DFT results

| Formula | Symmetry | Functional | Absorption edge at α = 10 μm⁻¹ [eV] | R at 589 nm [%] | Refractive index n (λ = 589 nm) | Extinction coefficient k at 589 nm | Refractive index n (λ = 193 nm) | Extinction coefficient k at 193 nm |
|---|---|---|---|---|---|---|---|---|
| silver zinc tin sulfide (Ag2ZnSnS4) | I-42m, tetragonal | PBEsol | 1.794 | 24.88 | 2.820 | 0.651 | 2.139 | 1.843 |
| PbBF5 | Pmn21 | HSE12 | 7.605 | 5.072 | 1.581 | 0.000 | 1.816 | 0.000 |